First-principles data

[DFT-HSE06] rutile NiF₂, (101) slab, top layer F, then Ni, from the bulk band edges: conduction band minimum below the vacuum level = 2.9 eV
[DFT-r2SCAN] Cu₂MgSnSe₄ (I4̄, #82), (110) slab, top layer Se, then CuSn, from the bulk band edges: conduction band minimum below the vacuum level = 5.0 eV
[r2SCAN+rVV10] La2Se2S (Cmc21), (100) surface, ending in La2Se2S over La2Se2S, from the bulk band edges: conduction band minimum below the vacuum level = 3.0 eV
[DFT-HSE06] Cu2MgSiTe3S (Cm), (11-1) surface, ending in half a plane of Mg over Te, from the bulk band edges: conduction band minimum below the vacuum level = 3.5 eV
[DFT-HSE06] αII-VO(PO₄), (001) slab, top layer O, then V, from the bulk band edges: conduction band minimum below the vacuum level = 6.0 eV
[DFT-HSE06] Ba₃BiRuIrO₉ (Cc, #9), (110) slab, top layer half a layer of Ba₂Bi₂, then O, 2 O and 2 O, from the bulk band edges: conduction band minimum below the vacuum level = 2.1 eV
[DFT-HSE06] diopside-type CaMgGe₂O₆, (001) slab, top layer 2 O, then O, from the bulk band edges: conduction band minimum below the vacuum level = 2.7 eV
[DFT-r2SCAN] AlCr5Se8 (F-43m), (100) surface, ending in half a plane of Cr over 2 Se, from the bulk band edges: conduction band minimum below the vacuum level = 4.5 eV
[DFT-HSE06] MgAl₂TeSe₃ (P1, #1), (001) slab, top layer half a layer of Al, then 2 Se, from the bulk band edges: conduction band minimum below the vacuum level = 3.3 eV
[DFT-HSE06] AgAuF₅ (P1̄, #2), (011) slab, top layer F, then F and AgAuF, from the bulk band edges: conduction band minimum below the vacuum level = 6.9 eV
[DFT-HSE06] GaS₂ (P1̄, #2), (010) slab, top layer S, then S and 2 Ga, from the bulk band edges: conduction band minimum below the vacuum level = 3.7 eV
[DFT-r2SCAN] ScNbCo2Bi2 (Pmn21), (100) surface, ending in ScNbCo2Bi2 over ScNbCo2Bi2, from the bulk band edges: conduction band minimum below the vacuum level = 3.2 eV
[DFT-r2SCAN] Gd₅Y₁₁O₂₄ (P1, #1), (001) slab, top layer O, then YO, O and Y₂O, from the bulk band edges: conduction band minimum below the vacuum level = 0.8 eV
[DFT-HSE06] CaP₄ (P2₁/c, #14), (001) slab, top layer half a layer of P, then Ca, from the bulk band edges: conduction band minimum below the vacuum level = 2.9 eV
[DFT-r2SCAN] Be₂Sn₂As₃P (C2, #5), (001) slab, top layer Sn, then As, from the bulk band edges: conduction band minimum below the vacuum level = 4.0 eV
[DFT-r2SCAN] BeCdSn₂P₄ (I4̄, #82), (001) slab, top layer half a layer of P, then CdSn, from the bulk band edges: conduction band minimum below the vacuum level = 4.2 eV
[r2SCAN+rVV10] MgHg2S3 (Imm2), (010) surface, ending in HgS over MgS, from the bulk band edges: conduction band minimum below the vacuum level = 5.4 eV
[r2SCAN+rVV10] AgHg₂AlTe₄ (I4̄2m, #121), (110) slab, top layer half a layer of Hg, then Te, from the bulk band edges: conduction band minimum below the vacuum level = 4.7 eV
[DFT-r2SCAN] SmTiO₃Cl (C2/m, #12), (010) slab, top layer SmTiO₃Cl, then SmTiO₃Cl, from the bulk band edges (remark: 4f levels left out): conduction band minimum below the vacuum level = 3.2 eV
[r2SCAN+rVV10] CsSH (I4/m), (110) surface, ending in half a plane of Cs2S2 over H, from the bulk band edges: conduction band minimum below the vacuum level = 0.9 eV
[DFT-HSE06] CoAuS2 (R-3m), (01-12) surface, ending in S over CoAu, from the bulk band edges: conduction band minimum below the vacuum level = 4.6 eV
[r2SCAN+U] La₂FeAlO₆ (R3̄, #148), (101̄4) slab, top layer 2 O, then La₂FeAlO₂, from the bulk band edges: conduction band minimum below the vacuum level = 3.6 eV
[DFT-r2SCAN] ordered Ga₀.₂₅Al₀.₇₅As (P4̄3m, #215), (110) slab, top layer Al₂As₂, then GaAlAs₂, from the bulk band edges: conduction band minimum below the vacuum level = 4.0 eV
[DFT-HSE06] YP₅ (P2₁/m, #11), (100) slab, top layer half a layer of Y, then 3 P, from the bulk band edges: conduction band minimum below the vacuum level = 4.2 eV